Calculated properties

Compound, Space group, Functional, Remark, Result
Rb2Li2ThTe4, C2/m, r2SCAN+rVV10 shifted to the HSE06 gap, -, refractive index in the long-wavelength limit 2.40; ε∞ 5.74; refractive index at a wavelength of 589 nm 2.69; optical birefringence (λ → ∞) 0.104; birefringence (λ = 589 nm) 0.137; photon energy at which the direct absorption coefficient reaches 1 μm⁻¹ 2.29 eV
Ba2 Ir1 Ni1 Zn6, R-3m, r²SCAN, -, G 27.0 GPa; E 70.9 GPa; Poisson's ratio (μ) 0.31; density ρ 7.09 g/cm^3; bulk modulus −V(∂P/∂V) 62.7 GPa; universal anisotropy index (5G_V/GR + KV/KR − 6) 4.3
Ca2MgRh2In3, Cm, r²SCAN, "metallic, and in good metals electrons carry most of the heat", B/G ratio 2.26; longitudinal elastic wave velocity (vl) 4.06 km/s; vt 2.15 km/s; average sound speed v_avg 2.40 km/s; ΘD 254 K; minimum lattice thermal conductivity 0.59 W/m-K
Se1 Te3, Im-3m, r2SCAN+rVV10, -, Te 5s PDOS per atom integrated over occupied states 1.9; centre of gravity of the occupied Te 5s states with respect to the Fermi energy -11.64 eV; Te 5p PDOS per atom integrated over occupied states 3.9; centre of gravity of the occupied Te 5p states with respect to the Fermi energy -3.51 eV; Se 4p PDOS per atom integrated over occupied states 4.3; centre of gravity of the occupied Se 4p states with respect to the Fermi energy -3.47 eV